Computed values

DFT-HSE06 predicts that a Bi vacancy (VBi) in orthorhombic Bi2S3 (Wyckoff 4c, x = 0.01, y = 0.25, z = 0.17) has a (3+/1+) defect level above the top of the valence band of 0.74 eV, a (3+/1+) defect level below the bottom of the conduction band of 1.24 eV, a (1+/3-) defect level above the top of the valence band of 1.19 eV and a (1+/3-) defect level below the bottom of the conduction band of 0.79 eV.